When Hf substituting for Sc in LaScNi4 (F-43m) (1 in 4) is calculated with vdW-DF2 (remark: doubtful: it includes the strain energy of another functional's geometry), the energy of substitution is 0.8 eV.
We ran LDA on I substituting for Te (site 3 of 3) in SiTe (P-3m1) (1 in 24) (remark: doubtful: it includes the strain energy of another functional's geometry) and found that its energy of substitution is 0.1 eV.
We ran SCAN+rVV10 on Pb incorporated on the Sb sublattice (Pb_{Sb}) in Na2ScSbTe4 (No. 10) (1 in 4) (remark: doubtful: it includes the strain energy of another functional's geometry) and found that its energy of substitution is 0.0 eV.
We ran r²SCAN+D3(BJ) on Se incorporated on the Te sublattice (Se_{Te}) (5-fold site) in β-tellurium monoiodide (1 in 12) and found that its energy of substitution is 0.2 eV.
We ran optPBE-vdW on Sn substituting for Ta in M-YTaO4 (C2/c) (1 in 4) (remark: doubtful: it includes the strain energy of another functional's geometry) and found that its energy of substitution is 7.0 eV.
We ran PET-OMAD-S (machine-learned potential) on Ti incorporated on the Ta sublattice (Ti_{Ta}) in Ta2Nb2Mn (No. 139) (1 in 10) and found that its energy of substitution is 0.0 eV.
We ran r²SCAN+rVV10 on Au incorporated on the Fe sublattice (Au_{Fe}) in FeNi5 (No. 38) (1 in 6) and found that its energy of substitution is 1.2 eV.
When Ge incorporated on the Sb sublattice (Ge_{Sb}) in ZrSbSe (No. 12) (1 in 10) is calculated with PET-OMat-S (machine-learned potential), the energy of substitution is 0.2 eV.